Compound, Symmetry, System, Theory, Result
ordered Sn0.25Si0.75O2, C2/m, "biaxial ε∥ = -1%, (010) plane", PBEsol, lowest optical phonon at the zone centre (negative if imaginary) 170.6 cm⁻¹; mean electronic relative permittivity 3.741; long-wavelength refractive index (mean over directions) 1.934
TiAlN2, P4/mmm, -, PBEsol, lowest optical phonon at the zone centre (negative if imaginary) 283.2 cm⁻¹
Mg3Zn5Se2Te6, R3m, -, PET-OMat-S (machine-learned potential), lowest optical phonon at the zone centre (negative if imaginary) 17.30 cm⁻¹
NbTa3, Cmmm, -, SevenNet-l3i5 (machine-learned potential), lowest optical phonon at the zone centre (negative if imaginary) 53.03 cm⁻¹
MoSeTe, R3m, +4.5% shear strain between [1-100] and [11-20], PET-OMat-S+D3(BJ) (machine-learned potential), lowest optical phonon at the zone centre (negative if imaginary) 136.2 cm⁻¹
TiSe2 (titanium(IV) selenide), -, 2D slab, PET-MAD-S 1.6 (machine-learned potential), lowest optical phonon at the zone centre (negative if imaginary) 49.00 cm⁻¹
ordered Ge0.25Si0.75, R3m, "biaxial ε∥ = +1.5%, (0001) plane", PBE, lowest optical phonon at the zone centre (negative if imaginary) 94.33 cm⁻¹
Al2NP, P3m1, "biaxial ε∥ = -2%, (11-20) plane", PET-OMAD-S (machine-learned potential), lowest optical phonon at the zone centre (negative if imaginary) 148.3 cm⁻¹
Li2SbNbO6, R-3, +0.75% strain applied along the [0001] axis, PBEsol, lowest optical phonon at the zone centre (negative if imaginary) 134.9 cm⁻¹
TlBiTeSe, C2/m, -, AM05, lowest optical phonon at the zone centre (negative if imaginary) 37.17 cm⁻¹
Ge2NI, -, 2D slab, SevenNet-l3i5 (machine-learned potential), lowest optical phonon at the zone centre (negative if imaginary) -106.0 cm⁻¹
Pd2CoNi, P3m1, -, MACE-MPA-0 (machine-learned potential), lowest optical phonon at the zone centre (negative if imaginary) 65.19 cm⁻¹